{"compound": "Ta2N", "space_group": "P-3m1", "system": "free-standing 0.79 nm diameter [0001] nanowire, 18 atoms per repeat, as Ta12N6", "method": "r2SCAN", "remark": "magnetic here, unlike the bulk, perhaps spuriously", "maximum magnetic moment per atomic site [μ_B]": 0.26, "minimum local magnetic moment (negative if antiparallel to the largest) [μ_B]": -0.18, "sum of local magnetic moments per 18-atom cell [μ_B]": 0.84}
{"compound": "hydroxylated (-111) face of monoclinic-phase ZrO2 bearing 4.5 bridging OH groups per square nanometer", "system": "C atom (bonded to 3 H and C; C-C 1.53 Å) of intact adsorbed AlEt3, 0.75 nm⁻² coverage", "method": "HSE06 ΔSCF on r2SCAN+rVV10 geometries", "remark": "its lab check passed, but had no case like this; a bond of the surface opens", "C 1s BE (vs. E_vac of the adsorbate-free surface, one-point calibration to experiment) [eV]": 289.29}
{"compound": "gas-phase proton-transfer reaction HfI4 + CH3SH → Hf(CH3S)I3 + HI", "method": "ωB97M-V//ωB97X-D3(BJ)", "remark": "this method missed its lab check on transition metals' reaction enthalpies", "H(products) − H(reactants) at 298 K [kJ/mol]": 44.1, "Gibbs free energy change for the reaction at 100 °C and 1 bar [kJ/mol]": 44.4, "Gibbs free energy change for the reaction at 200 °C and 1 bar [kJ/mol]": 44.4, "Gibbs free energy change for the reaction at 300 °C and 1 bar [kJ/mol]": 44.3, "Gibbs free energy change for the reaction at 400 °C and 1 bar [kJ/mol]": 44.0}
{"compound": "product complex of the gas-phase ligand exchange MoO2F2 + Al(N(CH3)2)3 → MoO2(N(CH3)2)F + Al(N(CH3)2)2F", "system": "multiplicity: singlet", "method": "r2SCAN-D4//ωB97X-D3(BJ)", "remark": "not checked against measurements", "ΔH_298 with respect to the isolated reactants [kJ/mol]": -267.0}
{"compound": "SiO2 (amorphous) with 2.1 × 10¹⁴ OSiMe3/cm² and 2.1 × 10¹⁴ OH/cm²", "system": "etch step (*O)3Si(OH) + HF(g) + HF(g) → (*O)3SiF + HF(g) + H2O(g) (HF replacing OH, with a second HF as the proton's relay), Si site with initial Si-O bond lengths of 1.60, 1.61, 1.62 and 1.65 Å, cleavage of the 1.62 Å bond, 1.45 nm² surface cell", "method": "transition-state theory on r2SCAN+rVV10", "remark": "this method missed its lab check on barriers; one patch of a glass that a learned potential made; one site of one small amorphous model", "log10 of the elementary-step rate constant in s⁻¹ from the adsorbed state at T = 25 °C": -4.2, "log10 of the elementary-step rate constant in s⁻¹ from the adsorbed state at T = 250 °C": 2.9, "log10 of the elementary-step rate constant in s⁻¹ from the adsorbed state at T = 600 °C": 6.8}
{"compound": "octafluorocyclobutane adsorbed on hydroxylated monoclinic HfO2(001), with 7.6 bridging OH per nm²", "system": "adsorbed as the whole molecule, 0.95 per square nanometre", "method": "r2SCAN+rVV10", "shortest interfacial F-Hf bond, adsorbate F to substrate Hf [angstrom]": 2.90, "largest change in d(C–F) from the free to the adsorbed molecule [angstrom]": 0.020}
{"compound": "zircon-type ZrSiO4", "system": "interstitial Al diffusion, path: the lowest for long-range travel along one line, charge +3", "method": "PBEsol", "remark": "not checked against measurements", "lowest principal value of the migration dipole tensor, P_saddle − ⟨P_ground⟩ with the ground state averaged over its orientations (positive when it dilates the lattice) [eV]": 0.3, "intermediate principal value of the saddle-point elastic dipole tensor relative to the orientation-averaged ground state (positive = expansive) [eV]": 3.8, "largest principal value of the saddle-point elastic dipole tensor relative to the orientationally averaged ground-state dipole tensor (positive for lattice expansion) [eV]": 4.6}
{"compound": "the transition state of the gas-phase silylation Ni(tmeda)Cl2 + SiH4 → Ni(tmeda)(SiH3)Cl + HCl", "system": "singlet path; tmeda: tetramethylethylenediamine", "method": "ωB97X-D3(BJ)", "absolute value of the imaginary frequency [cm^-1]": 565, "r_Ni–H (extra reactant–reactant bond) [angstrom]": 1.54, "Mayer bond order of the additional Ni–H bond between the two reactants": 0.36, "r_Cl–Si (extra reactant–reactant bond) [angstrom]": 2.74, "Mayer bond order of the additional Cl–Si bond between the two reactants": 0.20, "Hirshfeld charge of the first reactant fragment [e]": 0.01}
{"compound": "non-crystalline Si4O5N2", "system": "reaction Si-N + HBr → Si-Br + H-N of one molecule with one Si-N bond, for one 1.75 Å bond between the attacked Si (bound to 2 O, 2 N) and the leaving N (bound to 3 Si, at 115° and 129° to the bond), selected for a low-energy transition state", "method": "r2SCAN+rVV10", "remark": "barely checked against measurements; a learned potential made the glass; probably about 0.2 eV too low, to judge by coupled cluster on molecules; the attacked bond doesn't fully break", "reaction barrier measured from the free molecule and the empty glass [eV]": -0.07, "energy barrier relative to the most stable pre-reaction complex at the bond [eV]": 0.36}
{"compound": "the aqueous cleavage of the Si-H bond of Si(OSiH3)2(SiH3)-H (a cluster model of silicon's native oxide) by HF with H3O⁺", "system": "3 further explicit waters, etchant at 1 mol/L, its parts already together, associative path", "method": "PBE0-D3(BJ)/SMD//B3LYP-D4", "remark": "this method missed its lab check", "ΔG(separated reactants → reactant complex) at 25 °C [kJ/mol]": 35.5, "Gibbs free energy of the first transition state (Si-F bond formation and 2 H transfers) relative to the separated reactants at 25 °C [kJ/mol]": 71.8, "free energy ΔG of the reaction intermediate referenced to infinitely separated reactants (adduct, 25 °C) [kJ/mol]": 66.1, "Gibbs energy change from the separated reactants to transition state 2 (Si–H bond scission accompanied by hydrogen transfer) at 25 °C [kJ/mol]": 81.5, "Gibbs free energy change from the separated reactants to the product complex at 25 °C [kJ/mol]": -69.6}
{"compound": "clean Si0.75Ge0.25(001)-2×1, strained to the lattice of Si (−1.0%)", "system": "reaction N (adatom) + Si (top layer) → N (top layer) + Si (adatom) (an adatom's exchange into the top layer), 2.36 nm² cell", "method": "transition-state theory on HSE06-D3(BJ)//r2SCAN+rVV10", "remark": "not checked against measurements; may be too high, as neighbouring dimers tilt alike at a saddle; one random arrangement of the alloy", "lg(k/s⁻¹) at 400 °C": 6.4, "lg(k/s⁻¹) at 600 °C": 7.9, "lg(k/s⁻¹) at 800 °C": 8.9, "lg(k/s⁻¹) at 1000 °C": 9.5}
{"compound": "non-crystalline In–Ga–Zn oxide with [In]:[Ga]:[Zn] = 4:1:1", "system": "O atom (bonded to 2 In and 1 Ga; 3.64 Å from the defect) at an O vacancy (charge 0; the missing O was bonded to 4 In; nearest metals In at 1.9 Å, In at 2.2 Å, In at 2.3 Å, In at 2.7 Å and In at 3.9 Å)", "method": "r2SCAN", "remark": "not checked against measurements; a learned potential made the glass; with the core hole its sign may differ", "initial-state O 1s core-level binding energy shift relative to the O average in the defect-free film [eV]": -0.10, "ΔE_B(O 1s, initial state) with respect to the same site in the defect-free cell [eV]": -0.16}
{"compound": "the reaction Al(iPr-amd)I* → AlI* + iPr-amd* on Al/Cu-terminated θ-CuAl2(101)", "system": "iPr-amd: N,N'-diisopropylacetamidinate", "method": "harmonic transition-state theory on RPBE//rev-vdW-DF2", "decadic logarithm of the forward rate coefficient in s⁻¹ at 200 °C": -1.8, "decadic logarithm of the forward rate coefficient in s⁻¹ at 300 °C": 0.7, "decadic logarithm of the forward rate coefficient in s⁻¹ at 400 °C": 2.4, "log10(k_rev/s⁻¹) at 300 °C, per site at unit coverages": 2.0}
{"compound": "non-crystalline In–Ga–Zn oxide with [In]:[Ga]:[Zn] = 2:1:1", "system": "O atom (bonded to 3 In and 1 Ga; 3.28 Å from the defect) at an O vacancy with one H 2.6 Å away (charge -1; as H on metal; the missing O was bonded to 3 In; the metals nearest to the vacant site are In at 1.7 Å, In at 1.8 Å, In at 2.3 Å, In at 3.1 Å and Ga at 3.4 Å)", "method": "r2SCAN", "remark": "such values missed their lab check; a learned potential made the glass; it may ionize in a larger cell; metals trap two of the electrons, and in HSE06 such forms are almost never as stable as charge +1", "¹⁷O quadrupolar coupling constant C_Q [MHz]": -2.15, "EFG asymmetry parameter η": 0.61}
{"compound": "amorphous Ga2O3", "system": "O atom (neighbours Ga at 1.86 Å (which has 5 O), Ga at 1.88 Å (4 O), Ga at 2.01 Å (4 O); 2.1 Å from the defect) at an O vacancy (charge +2; the missing O was bonded to 3 Ga; nearest metals Ga at 1.9 Å, Ga at 2.2 Å, Ga at 2.9 Å, Ga at 3.0 Å and Ga at 3.2 Å)", "method": "LAK with a full core hole on r2SCAN geometries", "remark": "such values missed their lab check; a learned potential made the glass; includes a lasting rearrangement of the glass", "chemical shift of the O K absorption edge onset vs. the same atom with the defect absent [eV]": 0.22, "ΔE_centroid (O K-edge XAS, relative to the same atom without the defect) [eV]": -0.15}
{"compound": "ordered AlSb0.75As0.25", "space_group": "P-43m, No. 215", "system": "S_Sb, chemically ordered alloy", "method": "r2SCAN+rVV10 with HSE06 band edges + a hydrogenic model with r2SCAN's band mass", "remark": "spin-orbit coupling matters here, and is left out; this method missed its lab check", "E(0/+) - E_VBM [eV]": 1.40, "E_CBM - E(0/+) [eV]": 0.02}